Simulation summary

## TaSe3 in P21/m, (10-2) surface
r²SCAN+rVV10 results
work function: 5.3 eV

## Pd2Ge in I4/mmm, tetragonal, (111)-oriented surface
r²SCAN results
work function: 4.7 eV

## IrNi2Sc3 in P-3m1, trigonal, (01-14)-oriented surface
r²SCAN+rVV10 results
work function: 3.9 eV

## Hf2NbIn in Cmcm, (110) surface
r²SCAN+rVV10 results
work function: 4.1 eV

## Bi2SrK in P4/mmm, tetragonal, (102)-oriented surface
r²SCAN results
work function: 2.6 eV

## Zr4GaC2 in P63/mmc, (10-10) surface
r²SCAN+rVV10 results
work function: 3.3 eV

## Bi2In5Te in I4/mcm, tetragonal, (211)-oriented surface
r²SCAN+rVV10 results
work function: 4.2 eV

## Mg7Au2In in I4/mmm, (116) surface
r²SCAN results
work function: 3.8 eV

## ScAl2B6 in P6/mmm, (0001) surface
r²SCAN+rVV10 results
work function: 4.3 eV

## AgPdMg2 in P4/mmm, tetragonal, (103)-oriented surface
r²SCAN results
work function: 3.9 eV

## Rh2TbSi2 in I4/mmm, tetragonal, (105)-oriented surface
r²SCAN results
work function: 3.9 eV

## Sc6O5 in C2/m, (021) surface
r²SCAN+rVV10 results
work function: 3.2 eV

## Nb2O3 in C2/c, (100) surface
r²SCAN results
work function: 4.1 eV

## Ni5Ge3 in C2/c, monoclinic, (31-3)-oriented surface, no spin
r²SCAN results
work function: 4.8 eV

## Al2MgSc in P4/mmm, tetragonal, (101)-oriented surface
r²SCAN results
work function: 3.7 eV

## Hf2Si in I4/mcm, (101) surface
LDA results
work function: 3.7 eV

## Ga3Ni7 in C2/m, monoclinic, (20-1)-oriented surface
r²SCAN results
work function: 4.6 eV

## Tl2Pd in I4/mcm, tetragonal, (332)-oriented surface
r²SCAN results
work function: 3.8 eV

## FeVAs2 in Pbcn, orthorhombic, (110)-oriented surface
r²SCAN results
work function: 4.9 eV

## NiLuSi2 in Cmcm, orthorhombic, (001)-oriented surface, no spin
r²SCAN results
work function: 4.3 eV

## ScYS2 in R-3m, rhombohedral, (10-14)-oriented surface
r²SCAN+rVV10 results
work function: 2.5 eV

## MgSr in Pm-3m, cubic, (110)-oriented surface
r²SCAN results
work function: 2.8 eV

## Sc2N in R-3m, rhombohedral, (10-14)-oriented surface
GGA-PBEsol results
work function: 2.8 eV

## InZn4Tb5 in P4/mmm, tetragonal, (110)-oriented surface
r²SCAN results
work function: 3.6 eV

## antiperovskite GaCr3N, (110)-oriented surface, no spin
GGA-PBEsol results
work function: 4.4 eV

## CuSc3Si2 in Pnma, orthorhombic, (001)-oriented surface
r²SCAN results
work function: 3.7 eV

## Ir4Co in I4/m, tetragonal, (312)-oriented surface
r²SCAN results
work function: 4.8 eV

## Ni2SrGe in P63/mmc, hexagonal, (10-13)-oriented surface, no spin
GGA-PBEsol results
work function: 3.5 eV

## CsCl-type RhLu, (110)-oriented surface
r²SCAN results
work function: 3.8 eV

## InScS3 in C2/m, monoclinic, (100)-oriented surface
r²SCAN+rVV10 results
work function: 5.7 eV

## PdNbTe2 in P21/c, monoclinic, (100)-oriented surface
r²SCAN+rVV10 results
work function: 4.6 eV

## YCuAs2 in P4/nmm, (103) surface
r²SCAN results
work function: 4.1 eV